At the r2SCAN+U level, AgZnNiF6 in C2/c shows a saturation magnetic polarisation J<sub>s</sub> of 0.10 T. At the r2SCAN level, tetragonal GaTa<sub>4</sub>Si in P4/mcc shows a Ga–Ga nearest-neighbor distance of 2.54 Å, a Si–Si nearest-neighbor distance of 2.54 Å and a shortest Ta–Si distance of 2.61 Å. At the HSE06 level, rhombohedral SrCo<sub>3</sub>C<sub>4</sub>O<sub>12</sub> in R3 shows a largest sphere-integrated Co moment magnitude of 2.64 μB. At the r2SCAN level, tetragonal Ta<sub>8</sub>N in P4<sub>2</sub>/mnm shows a bare Drude plasma energy of 4.66 eV, a lowest principal unscreened plasma frequency of 3.84 eV, a position of the lowest plasmon resonance of 21.98 eV, a plasmonic quality factor −ε<sub>1</sub>/ε<sub>2</sub> at 633 nm of 0.01, a fraction of incident sunlight absorbed by an opaque specimen of 41 % and a luminous transmittance of a 10 nm thick film of 23 %. According to r2SCAN, rhombohedral PaSc<sub>3</sub>K<sub>4</sub>S<sub>8</sub> in R-3m has a DOS at E<sub>F</sub> with SOC of 0.52 per eV per atom. According to r2SCAN + SOC, orthorhombic ZnPt(NH<sub>3</sub>)<sub>4</sub>(C<sub>2</sub>O<sub>4</sub>)<sub>2</sub>·4H<sub>2</sub>O in Immm has a spin splitting of the valence band of 0.00 meV, an α (VB spin splitting) of 0.00 eV Å, a spin-splitting energy ΔE (CB) of 0.00 meV and a SOC-induced spin-splitting parameter α (conduction band) of 0.00 eV Å. At the r2SCAN + SOC level, tetragonal Ga<sub>2</sub>Cu<sub>4</sub>MnMg in P4/mmm shows a spin magnetization μ₀M of 0.44 T. At the r2SCAN level, hexagonal ZrHfP<sub>2</sub> in P-6m2 shows a computed VBM–CBM gap of 0.0 eV.